Task: estimate the HSE06 result for a substitutional titanium impurity in diamond cubic silicon (Fd-3m) (charge -1, spin 1/2, about D2d symmetry, nucleus: Si with 4 Si at 2.33 to 2.36 Å, 3.89 Å from the atom with the most spin, mean of 8 alike) (remark: sensitive to the k-mesh; the isotropic part lacks core polarization).
Answer: ²⁹Si HFC Axx (principal value of smallest magnitude) -21.9 MHz, median-magnitude eigenvalue of A(²⁹Si) -22.0 MHz and ²⁹Si A-tensor eigenvalue of greatest magnitude -23.9 MHz